Calculated properties

At the r2SCAN+rVV10 level, the ligand transfer F* + Si(CH3)4 → CH3* + SiF(CH3)3, which hands CH3 to a top Al atom (originally bonded to 2 O and 2 F) on amorphous Al2O3 with 7.2 F per nm² (1.11 nm² cell) (remark: one patch of a glass that a learned potential made; the surface is metastable, as it has a lower form) shows a net Bader charge on the reacting Al atom at the saddle point of 2.54 e, a net Bader charge on the reacting F atom at the saddle point of -0.90 e, a net Bader charge on the reacting Si atom at the saddle point of 2.87 e and a net Bader charge on the reacting C atom at the saddle point of -0.74 e.